Computed values

Calculations on CoNiAl6 (space group P-6m2, hexagonal) with DFT-PBEsol yield a density of states within about 0.2 eV of the Fermi level of 0.344 states/eV per atom.
Calculations on Mn3Pd4 (space group C2/m, monoclinic) with DFT-r2SCAN (remark: not the ground state) yield a density of states within about 0.2 eV of the Fermi level of 0.363 states/eV per atom, a spin polarisation near the Fermi level of -26.87 %, a shear modulus (Hill average) of 44.50 GPa, a Young's modulus (Hill average) of 120.2 GPa, a largest spin moment on one atom of 4.195 μB and a Poisson's ratio (Hill average) of 0.350.